{"formula": "4H-SiC", "sg": "P63mc", "case": "F on C's site next to Mg on Si's site, 4H polytype, charge 0, spin 1/2, on the hexagonal site of C and the quasi-cubic site of Si, about C1 symmetry, nucleus: Si with 4 C at 1.87 to 1.90 Å, 3.11 Å from the atom with the most spin", "xc": "DD-PBE0 on HSE06 geometries", "remark": "this charge is never the stable one; the isotropic part lacks core polarization", "Si-29 contact hyperfine constant [MHz]": -19.2, "²⁹Si anisotropic hyperfine parameter b (with A∥ = a + 2b) [MHz]": -1.07}
{"formula": "diamond cubic Si", "sg": "Fd-3m", "case": "Au on Si's site next to interstitial Fe, charge +1, spin 1, about Cs symmetry, nucleus: Si with 3 Si at 2.36 to 2.38 Å, 1 Au at 2.49 Å and 1 Fe at 2.57 Å, 2.57 Å from the atom with the most spin, mean of 2 alike", "xc": "HSE06", "remark": "may be spin-contaminated; the isotropic part lacks core polarization", "Si-29 contact hyperfine constant [MHz]": 15.2, "²⁹Si anisotropic hyperfine parameter b (with A∥ = a + 2b) [MHz]": 6.75}
{"formula": "alpha-quartz silicon dioxide", "case": "N substituting for O complexed with S substituting for O, charge 0, spin 1/2, about C1 symmetry, nucleus: Si with 3 O at 1.60 to 1.61 Å and 1 S at 2.09 Å, 4.33 Å from the atom with the most spin", "xc": "r2SCAN on HSE06 geometries", "remark": "the isotropic part lacks core polarization", "Si-29 contact hyperfine constant [MHz]": -2.29, "²⁹Si anisotropic hyperfine parameter b (with A∥ = a + 2b) [MHz]": -1.32}
{"formula": "Si2N2O", "sg": "Cmc21", "case": "Sc on Si's site, charge +1, spin 1, about C1 symmetry, nucleus: Si with 1 O at 1.61 Å and 3 N at 1.70 to 1.73 Å, 3.36 Å from the atom with the most spin", "xc": "HSE06", "remark": "the isotropic part lacks core polarization", "Si-29 contact hyperfine constant [MHz]": 13.7, "²⁹Si anisotropic hyperfine parameter b (with A∥ = a + 2b) [MHz]": 0.25}